DFT results

According to GGA-PBE, GeSc2Se2Te2 (space group Imm2, orthorhombic) (remark: doubtful: it includes the strain energy of another functional's geometry) has an E_f of -0.95 eV atom⁻¹. At the GGA-PBE level, LaCrSb3 (space group Pbcm) shows an E_f of -0.49 eV atom⁻¹. According to GGA-PBEsol, InB3N2P2 (space group Amm2, orthorhombic) has an E_f of 0.08 eV atom⁻¹. According to SevenNet-0 (machine-learned potential), LuSiGeTaO8 (space group I-4m2) has an E_f of -2.70 eV atom⁻¹. At the MACE-MPA-0 (machine-learned potential) level, AgScOS (space group P3m1, trigonal) shows an E_f of -1.52 eV atom⁻¹. According to PBE+U, SrLu2Mn2O7 (space group C2/m, monoclinic) has an E_f of -3.07 eV atom⁻¹. At the PET-MAD-S 1.6 (machine-learned potential) level, Cd3Se2Te (space group P3m1, trigonal) shows an E_f of -0.69 eV atom⁻¹. According to optB88-vdW, cubic Laves phase ZrZn2 (remark: doubtful: it includes the strain energy of another functional's geometry) has an E_f of -0.27 eV atom⁻¹. In the lab, ZrZn2 (Fd-3m) shows a formation enthalpy of -148 kJ/mol, or -0.512 eV/atom (298 K). At the r²SCAN level, SnSi5 (space group P3m1, trigonal) shows an E_f of 0.11 eV atom⁻¹. According to GGA-PBEsol, Al4P3As (space group Amm2) (remark: doubtful: it includes the strain energy of another functional's geometry) has an E_f of -0.53 eV atom⁻¹. According to revPBE, Ta4BC (space group P4/mcc, tetragonal) (remark: doubtful: it includes the strain energy of another functional's geometry) has an E_f of -0.34 eV atom⁻¹. At the GGA-PBE level, BePbCTe (space group I212121) (remark: doubtful: it includes the strain energy of another functional's geometry) shows an E_f of 0.58 eV atom⁻¹.